Sr<sub>3</sub>In<sub>2</sub>O<sub>4</sub>Te<sub>2</sub> (R-3m), external pressure of 6 GPa / rVV10 / V/N: 19 Å³/atom
In<sub>3</sub>AlN<sub>2</sub>As<sub>2</sub> (Pmm2) / HSE06 (remark: doubtful: it includes the strain energy of another functional's geometry) / ΔH<sub>f</sub>: -0.1 eV per atom
Ba2InSbP (P21/m), at 2 GPa / PBEsol+D3(BJ) / electronic density of states near the Fermi level (within about 0.2 eV): 0.480 states/eV per atom
Sn<sub>2</sub>Pb<sub>13</sub>Si (P3m1) / HSE06 / electronic density of states near the Fermi level (within about 0.4 eV): 0.220 states/eV per atom
Li<sub>2</sub>N<sub>2</sub>C<sub>2</sub>SO (Pm) / SevenNet-l3i5+D3(BJ) (machine-learned potential) / V/N: 15 Å³/atom
GeC (germanium carbide) (P6<sub>3</sub>/mmc), -2.4% [0001] uniaxial strain / rev-vdW-DF2 (remark: doubtful: the gap is so narrow that the bands may be crossed or inverted) / computed band gap E<sub>g</sub>: 0.1 eV
Co<sub>4</sub>Ni<sub>5</sub> (I4/mmm) / SevenNet-0 (machine-learned potential) / ΔH<sub>f</sub>: 0.0 eV per atom
Cl (chlorine) (Cmce), +2.25% uniaxial deformation along [100], cell otherwise fixed / GW (G0W0 from HSE06) / computed E<sub>g</sub>^dir: 7.063 eV
Cd2SnSiP4 (I-4) / PBEsol / V/N: 23 Å³/atom
BiSbSi<sub>2</sub>O<sub>7</sub> (C2) / B3PW91 / computed E<sub>g</sub>^dir: 3.774 eV / median optical transition energy: 9.173 eV
RuPtAl<sub>2</sub> (P4/mmm) / LAK / V/N: 14 Å³/atom
SnGeSi<sub>4</sub>N<sub>8</sub> (Pm), -0.5% [100] uniaxial strain / PBEsol / E<sub>strain</sub>: 0.195 meV atom⁻¹ / uniaxial stress (tension positive): -0.930 GPa
SrPb<sub>3</sub>Po<sub>4</sub> (Pm-3m) / r²SCAN / ν<sub>VRH</sub>: 0.250 / speed of sound (longitudinal, polycrystalline): 2.808 km s⁻¹ / transverse wave speed c<sub>T</sub> in a polycrystalline solid: 1.621 km s⁻¹ / Θ<sub>D</sub> (elastic): 159.5 K
TiVN<sub>2</sub> (C2/m), +0.75% [001] uniaxial strain / GFN1-xTB (tight binding) / V/N: 8 Å³/atom
RbMg<sub>4</sub>Sb<sub>3</sub> (P4/mmm) / mTASK / average electron effective mass: 0.41 m_0
CoTiVO<sub>4</sub> (Cm) / r²SCAN / ΔH<sub>f</sub>: -2.4 eV per atom
RuIn3 (P42/mnm), -2.4% uniaxial strain along [100] / r²SCAN / V/N: 22 Å³/atom
Y<sub>6</sub>Au<sub>4</sub>AlGa (Fmmm) / HSE06 / computed band gap E<sub>g</sub>: 0.0 eV
Zr4C3P (R-3m) / WC / computed band gap E<sub>g</sub>: 0.0 eV
C<sub>2</sub>H<sub>6</sub>Zn (P2<sub>1</sub>/c) / rVV10 / average electron effective mass: 0.61 m_0
TiCuB (P-3m1) / MACE-MPA-0 (machine-learned potential) / Voigt–Reuss–Hill shear modulus: 67.81 GPa / Young's modulus E in the Hill approximation: 175.6 GPa / elastic stiffness constant C<sub>11</sub>: 265.5 GPa / elastic stiffness constant C<sub>12</sub>: 75.16 GPa / elastic stiffness constant C<sub>13</sub>: 95.73 GPa / elastic stiffness constant C<sub>33</sub>: 218.4 GPa
alpha-boron (R-3m) / HSE06 / computed band gap E<sub>g</sub>: 2.1 eV; vs measured: B (β-rhombohedral, R-3m): band gap 1.5 eV (approximate)
VAg<sub>3</sub> (Pm-3m) / LDA / electronic density of states near the Fermi level (within about 0.2 eV): 0.723 states/eV per atom / mean magnitude of the group velocity on the Fermi surface: 3.497 10⁵ m/s / spin polarisation of the electronic states near the Fermi level: 24.59 % / maximum site-projected spin moment: 2.387 μB
Ta<sub>4</sub>VW (P4mm) / LAK / electronic density of states near the Fermi level (within about 0.4 eV): 1.143 states/eV per atom
Ta<sub>2</sub>WFe (P4/mmm), spins antiparallel between neighbouring (110) planes / PBEsol / V/N: 15 Å³/atom
Ni2Fe2Co3 (R3m) / SevenNet-0 (machine-learned potential) / lowest zone-centre optic mode frequency (negative when imaginary): 41.46 cm-1
Pd2AuTe6 (P-31c, No. 163) / WC (remark: doubtful: it includes the strain energy of another functional's geometry) / E − E(P-31m order, 67% unlike pairs): 2.456 meV atom⁻¹
UAuSb<sub>2</sub> (P4/nmm), (001)-plane biaxial strain: +3%, cell clamped out of plane / HSEsol / computed band gap E<sub>g</sub>: 0.0 eV
MgZrNi2Sb2 (R3m) / r²SCAN / V/N: 19 Å³/atom
In2AlP2As (Cm) / HSE06 (remark: doubtful: it includes the strain energy of another functional's geometry) / ΔH<sub>f</sub>: -0.4 eV per atom
Rh<sub>4</sub>Ga<sub>3</sub>Ge (R3) / HSE06 / electronic density of states near the Fermi level (within about 0.2 eV): 0.450 states/eV per atom
KBaAs (P-62m) / N12 / average electron effective mass: 0.11 m_0